InGaZnO4 (amorphous, low density, 5.53 g/cm³), O atom (bonded to 1 In, 1 Ga and 2 Zn at 1.88 to 2.17 Å), defect-free, melt-quenched sample 6 by LAK on r2SCAN geometries (remark: such values missed their lab check; a learned potential made the glass) → ¹⁷O quadrupolar coupling constant C_Q 1.29 MHz
non-crystalline In–Ga–Zn oxide with [In]:[Ga]:[Zn] = 1:3:2, O atom (bonded to 2 In, 1 Ga and 1 Zn at 2.00 to 2.24 Å), defect-free, melt-quenched sample 2 by LAK on r2SCAN geometries (remark: such values missed their lab check; a learned potential made the glass) → ¹⁷O quadrupolar coupling constant C_Q -3.04 MHz
am-In2O3, O atom (bonded to 4 In; 2.87 Å from the defect) at interstitial H (charge -1; as H on metal; nearest metals In at 1.8 Å, In at 2.0 Å, In at 3.1 Å, In at 3.4 Å and In at 3.4 Å) by LAK on r2SCAN geometries (remark: such values missed their lab check; a learned potential made the glass; usually not the lowest form at this charge; includes a lasting rearrangement of the glass) → ¹⁷O quadrupolar coupling constant C_Q 2.66 MHz
a-Ga-Zn-O (cation ratio Ga:Zn = 1:5), O atom (bonded to 2 Ga and 1 Zn; 3.21 Å from the defect) at an O vacancy holding one H (charge -1; as H on metal; the missing O was bonded to 2 Ga and 1 Zn; nearest metals Ga at 1.7 Å, Zn at 1.8 Å, Ga at 2.5 Å, Zn at 3.1 Å and Zn at 3.3 Å) by HSE06 on r2SCAN geometries (remark: such values missed their lab check; a learned potential made the glass; metals trap two of the electrons, and in HSE06 such forms are almost never as stable as charge +1) → ¹⁷O quadrupolar coupling constant C_Q 5.64 MHz
a-Ga-Zn-O (cation ratio Ga:Zn = 1:2), O atom (bonded to 1 Ga and 3 Zn; to 1 Ga and 2 Zn without the defect; 3.94 Å from the defect) at an O vacancy (charge +2; the missing O was bonded to 4 Zn; nearest metals Zn at 2.1 Å, Zn at 2.4 Å, Zn at 2.5 Å, Zn at 2.9 Å and Ga at 3.0 Å) by r2SCAN (remark: such values missed their lab check; a learned potential made the glass; includes a lasting rearrangement of the glass) → ¹⁷O quadrupolar coupling constant C_Q -2.67 MHz, ηQ 0.83
non-crystalline In–Ga–Zn oxide with [In]:[Ga]:[Zn] = 2:3:1, O atom (bonded to 1 In, 2 Ga and 1 Zn at 1.83 to 2.37 Å), defect-free, melt-quenched sample 1 by r2SCAN with semicore states (remark: such values missed their lab check; a learned potential made the glass) → ¹⁷O quadrupolar coupling constant C_Q 4.17 MHz
non-crystalline In–Ga–Zn oxide with [In]:[Ga]:[Zn] = 1:3:6, O atom (bonded to 1 In, 1 Ga and 2 Zn; 3.83 Å from the defect) at an O vacancy (charge +2; the missing O was bonded to 1 In, 2 Ga and 1 Zn; nearest metals Zn at 2.3 Å, In at 2.6 Å, Ga at 2.8 Å, Ga at 2.9 Å and Ga at 3.1 Å) by LAK on r2SCAN geometries (remark: such values missed their lab check; a learned potential made the glass) → ¹⁷O quadrupolar coupling constant C_Q 3.52 MHz
a-In-Ga-O (cation ratio In:Ga = 1:5), O atom (bonded to 2 Ga; to 1 In and 2 Ga without the defect; 2.36 Å from the defect) at an O vacancy (charge +2; the missing O was bonded to 3 Ga; nearest metals Ga at 2.0 Å, Ga at 2.2 Å, Ga at 2.3 Å, Ga at 3.2 Å and Ga at 3.9 Å) by HSE06 on r2SCAN geometries (remark: such values missed their lab check; a learned potential made the glass) → ¹⁷O quadrupolar coupling constant C_Q -6.12 MHz
a-In-Ga-O (cation ratio In:Ga = 2:1), O atom (bonded to 3 In at 1.99 to 2.08 Å), defect-free, melt-quenched sample 1 by HSE06 on r2SCAN geometries (remark: such values missed their lab check; a learned potential made the glass) → ¹⁷O quadrupolar coupling constant C_Q 5.38 MHz
non-crystalline In–Ga–Zn oxide with [In]:[Ga]:[Zn] = 5:1:3, O atom (bonded to 3 In and 1 Zn; 3.91 Å from the defect) at interstitial H (charge -1; as H on metal; nearest metals In at 1.8 Å, Ga at 2.0 Å, Ga at 2.6 Å, Zn at 2.8 Å and In at 3.4 Å) by r2SCAN (remark: such values missed their lab check; a learned potential made the glass; usually not the lowest form at this charge) → ¹⁷O quadrupolar coupling constant C_Q 2.77 MHz, ηQ 0.17
non-crystalline In–Ga–Zn oxide with [In]:[Ga]:[Zn] = 1:2:1, O atom (bonded to 1 In, 1 Ga and 1 Zn; 3.58 Å from the defect) at interstitial H (charge -1; as a hydroxyl; nearest metals Zn at 2.4 Å, Ga at 2.5 Å, Zn at 2.6 Å, Ga at 2.7 Å and Zn at 2.7 Å) by HSE06 on r2SCAN geometries (remark: such values missed their lab check; a learned potential made the glass; it may ionize in a larger cell; metals trap two of the electrons, and in HSE06 such forms are almost never as stable as charge +1) → ¹⁷O quadrupolar coupling constant C_Q 6.17 MHz
non-crystalline In–Ga–Zn oxide with [In]:[Ga]:[Zn] = 3:1:1, O atom (bonded to 2 In and 2 Zn at 1.88 to 2.26 Å), defect-free, melt-quenched sample 3 by r2SCAN (remark: such values missed their lab check; a learned potential made the glass) → ¹⁷O quadrupolar coupling constant C_Q 2.35 MHz, ηQ 0.24
non-crystalline In–Ga–Zn oxide with [In]:[Ga]:[Zn] = 1:1:4, O atom (bonded to 1 Ga and 2 Zn; to 1 In, 1 Ga and 2 Zn without the defect; 2.83 Å from the defect) at an O vacancy holding one H (charge -1; as H on metal; the missing O was bonded to 1 In and 2 Zn; nearest metals Zn at 1.9 Å, Zn at 1.9 Å, In at 2.5 Å, Zn at 3.0 Å and Ga at 3.1 Å) by HSE06 on r2SCAN geometries (remark: such values missed their lab check; a learned potential made the glass; metals trap two of the electrons, and in HSE06 such forms are almost never as stable as charge +1; includes a lasting rearrangement of the glass) → ¹⁷O quadrupolar coupling constant C_Q 4.27 MHz
non-crystalline In–Ga–Zn oxide with [In]:[Ga]:[Zn] = 1:1:2, O atom (bonded to 1 In and 3 Zn; 3.66 Å from the defect) at an O vacancy holding two H (charge +2; as one H on metal and a hydroxyl; the missing O was bonded to 3 In and 1 Zn; nearest metals Zn at 1.9 Å, In at 2.0 Å, In at 2.3 Å, In at 2.9 Å and Zn at 3.7 Å) by r2SCAN (remark: such values missed their lab check; a learned potential made the glass) → ¹⁷O quadrupolar coupling constant C_Q 1.87 MHz, ηQ 0.14
a-In-Ga-O (cation ratio In:Ga = 1:1), O atom (bonded to 1 In and 2 Ga; 3.66 Å from the defect) at interstitial H (charge -1; as a hydroxyl; nearest metals Ga at 2.4 Å, Ga at 2.5 Å, In at 2.7 Å, In at 2.7 Å and Ga at 2.7 Å) by HSE06 on r2SCAN geometries (remark: such values missed their lab check; a learned potential made the glass; metals trap two of the electrons, and in HSE06 such forms are almost never as stable as charge +1; includes a lasting rearrangement of the glass) → ¹⁷O quadrupolar coupling constant C_Q 4.30 MHz
non-crystalline In–Ga–Zn oxide with [In]:[Ga]:[Zn] = 3:1:2, O atom (bonded to 2 Ga and 1 Zn; 3.36 Å from the defect) at interstitial H (charge +1; as a hydroxyl; nearest metals Zn at 2.5 Å, In at 2.5 Å, Zn at 2.7 Å, In at 2.8 Å and Ga at 3.5 Å) by r2SCAN (remark: such values missed their lab check; a learned potential made the glass; includes a lasting rearrangement of the glass) → ¹⁷O quadrupolar coupling constant C_Q 3.09 MHz, ηQ 0.36
non-crystalline In–Ga–Zn oxide with [In]:[Ga]:[Zn] = 3:2:1, O atom (bonded to 2 In and 1 Zn at 1.91 to 2.12 Å), defect-free, melt-quenched sample 1 by LAK on r2SCAN geometries (remark: such values missed their lab check; a learned potential made the glass) → ¹⁷O quadrupolar coupling constant C_Q 4.34 MHz
amorphous In-Zn oxide (In:Zn = 1:2), O atom (bonded to 2 In and 2 Zn; 3.34 Å from the defect) at an O vacancy (charge 0; the missing O was bonded to 2 In and 2 Zn; nearest metals In at 1.5 Å, Zn at 1.9 Å, In at 2.6 Å, Zn at 3.0 Å and Zn at 3.0 Å) by r2SCAN (remark: such values missed their lab check; a learned potential made the glass) → ¹⁷O quadrupolar coupling constant C_Q 2.23 MHz, ηQ 0.44
amorphous In-Ga-Zn oxide (In:Ga:Zn = 2:1:3), O atom (bonded to 1 In, 1 Ga and 2 Zn; to 1 Ga and 2 Zn without the defect; 3.41 Å from the defect) at interstitial H (charge +1; as a hydroxyl; nearest metals Zn at 2.3 Å, Zn at 2.4 Å, Ga at 2.5 Å, In at 2.9 Å and In at 2.9 Å) by r2SCAN (remark: such values missed their lab check; a learned potential made the glass) → ¹⁷O quadrupolar coupling constant C_Q -2.68 MHz, ηQ 0.04
non-crystalline In–Ga–Zn oxide with [In]:[Ga]:[Zn] = 4:2:3, O atom (bonded to 1 In, 1 Ga and 2 Zn; 3.09 Å from the defect) at interstitial H (charge -1; as a hydroxyl; nearest metals Ga at 2.3 Å, Zn at 2.5 Å, Zn at 2.5 Å, Zn at 2.5 Å and Ga at 2.6 Å) by LAK on r2SCAN geometries (remark: such values missed their lab check; a learned potential made the glass; it may ionize in a larger cell; metals trap two of the electrons, and in HSE06 such forms are almost never as stable as charge +1) → ¹⁷O quadrupolar coupling constant C_Q 1.90 MHz
amorphous In-Zn oxide (In:Zn = 1:3), O atom (bonded to 4 Zn at 1.92 to 2.17 Å), defect-free, quenched sample 1 by HSE06 on r2SCAN geometries (remark: such values missed their lab check; a learned potential made the glass) → ¹⁷O quadrupolar coupling constant C_Q -2.18 MHz
non-crystalline In–Ga–Zn oxide with [In]:[Ga]:[Zn] = 2:1:1, O atom (bonded to 3 In and 1 Ga; to 2 In and 1 Ga without the defect; 3.37 Å from the defect) at an O vacancy holding one H (charge -1; as H on metal; the missing O was bonded to 1 In, 1 Ga and 1 Zn; nearest metals In at 2.2 Å, In at 2.6 Å, Ga at 3.3 Å, Zn at 3.6 Å and Ga at 3.8 Å) by r2SCAN (remark: such values missed their lab check; a learned potential made the glass; it may ionize in a larger cell; metals trap two of the electrons, and in HSE06 such forms are almost never as stable as charge +1; includes a lasting rearrangement of the glass) → ¹⁷O quadrupolar coupling constant C_Q -3.34 MHz, ηQ 0.75
non-crystalline In–Ga–Zn oxide with [In]:[Ga]:[Zn] = 5:1:6, O atom (bonded to 1 In, 2 Ga and 1 Zn; 3.04 Å from the defect) at an O vacancy (charge 0; the missing O was bonded to 1 In, 1 Ga and 1 Zn; nearest metals Ga at 1.5 Å, Zn at 1.7 Å, In at 2.4 Å, Zn at 3.2 Å and In at 3.7 Å) by LAK on r2SCAN geometries (remark: such values missed their lab check; a learned potential made the glass) → ¹⁷O quadrupolar coupling constant C_Q -2.43 MHz
amorphous In-Ga oxide (In:Ga = 3:1), O atom (bonded to 4 In; 2.64 Å from the defect) at an O vacancy holding two H (charge +2; as one H on metal and a hydroxyl; the missing O was bonded to 3 In; nearest metals In at 1.8 Å, In at 2.2 Å, In at 2.3 Å, In at 3.7 Å and In at 3.7 Å) by r2SCAN (remark: such values missed their lab check; a learned potential made the glass) → ¹⁷O quadrupolar coupling constant C_Q 2.27 MHz, ηQ 0.86
amorphous Ga2O3, O atom (bonded to 3 Ga; 3.82 Å from the defect) at an O vacancy holding one H (charge -1; as H on metal; the missing O was bonded to 4 Ga; nearest metals Ga at 1.2 Å, Ga at 1.5 Å, Ga at 3.2 Å, Ga at 3.4 Å and Ga at 3.4 Å) by LAK on r2SCAN geometries (remark: such values missed their lab check; a learned potential made the glass; metals trap two of the electrons, and in HSE06 such forms are almost never as stable as charge +1) → ¹⁷O quadrupolar coupling constant C_Q 5.31 MHz
non-crystalline In–Ga–Zn oxide with [In]:[Ga]:[Zn] = 10:1:1, O atom (bonded to 4 In; 3.75 Å from the defect) at an O vacancy (charge +2; the missing O was bonded to 4 In; nearest metals In at 2.2 Å, In at 2.5 Å, In at 2.6 Å, In at 2.6 Å and In at 3.7 Å) by HSE06 on r2SCAN geometries (remark: such values missed their lab check; a learned potential made the glass) → ¹⁷O quadrupolar coupling constant C_Q -1.69 MHz
non-crystalline In–Ga–Zn oxide with [In]:[Ga]:[Zn] = 2:1:2, O atom (bonded to 2 In and 1 Zn; to 2 In and 2 Zn without the defect; 1.46 Å from the defect) at interstitial H (charge -1; as a hydroxyl; nearest metals Zn at 2.3 Å, Zn at 2.4 Å, In at 2.5 Å, In at 2.7 Å and In at 3.3 Å) by LAK on r2SCAN geometries (remark: such values missed their lab check; a learned potential made the glass; metals trap two of the electrons, and in HSE06 such forms are almost never as stable as charge +1; includes a lasting rearrangement of the glass) → ¹⁷O quadrupolar coupling constant C_Q 2.97 MHz
a-In-Zn-O (cation ratio In:Zn = 1:1), O atom (bonded to 3 In; 3.80 Å from the defect) at an O vacancy holding one H (charge -1; as H on metal; the missing O was bonded to 2 In and 1 Zn; nearest metals In at 1.6 Å, In at 1.8 Å, Zn at 2.3 Å, In at 3.2 Å and In at 3.3 Å) by LAK on r2SCAN geometries (remark: such values missed their lab check; a learned potential made the glass; the structure isn't a minimum in HSE06; it may ionize in a larger cell; metals trap two of the electrons, and in HSE06 such forms are almost never as stable as charge +1) → ¹⁷O quadrupolar coupling constant C_Q 5.04 MHz
a-In-Zn-O (cation ratio In:Zn = 5:1), O atom (bonded to 4 In; 3.57 Å from the defect) at interstitial H (charge -1; as H on metal; nearest metals In at 1.9 Å, In at 2.0 Å, In at 2.2 Å, In at 3.2 Å and Zn at 3.3 Å) by LAK on r2SCAN geometries (remark: such values missed their lab check; a learned potential made the glass; usually not the lowest form at this charge) → ¹⁷O quadrupolar coupling constant C_Q 2.50 MHz